First-principles data

substitutional La at the Hf site in an amorphous HfO₂ stack between TiN(001) electrodes with 5.2 extra O/nm², 2.9 Å from the electrode's outer plane at interface 1, at a site bonded to 1 N + 7 O, 8.6×10¹³ per cm²; hybrid DFT (HSE06) (remark: one site in one model; includes a wider rearrangement of the stack; only its sign was checked against measurements); ΔΦe, positive for increasing effective work function -0.17 eV